Simulation summary

We ran r2SCAN+rVV10 on an N atom (bonded to 3 C and Al) of intact adsorbed AlH3(NMe3) on bare Mo(110) (coverage 0.89 per nm²) (remark: at best metastable, as a reacted form is lower) and found that its r(N-C) is 1.48 angstrom, its r(N-Al) is 1.99 angstrom and its vertical position with respect to the top non-H surface atom prior to adsorption is 4.0 angstrom.